HSE06-D3(BJ)//r2SCAN+rVV10 with a ωB97M-V cluster correction predicts that the etch step (*O)3SiF + HCl(g) → (*O)2SiClF + *OH (HCl breaking the Si-O back bond) on fluorine-covered α-cristobalite SiO2(101) at 4.9 F atoms/nm² (lateral cell size: 1.63 nm²) (remark: r2SCAN+rVV10 missed its lab check on barriers) has an activation barrier (from the adsorbed state) of 1.58 eV, a transition-state energy (relative to the separated reactants) of 1.38 eV, a reverse barrier of 0.58 eV and an overall barrier (largest rise from any state to a later one) of 1.58 eV.
r2SCAN+rVV10 predicts that the reaction Br* + H* → HBr(g) (recombinative desorption) at facing atoms of two dimer rows (Si-Br and Si-H) on otherwise adsorbate-free Si(001)-(2×1) (2.36 nm² simulation cell) (remark: this method missed its lab check on barriers; a spin crossing wasn't calculated; a state with two lone dangling bonds may have a lower, spin-polarized form; no saddle was found) has an activation barrier of 2.82 eV.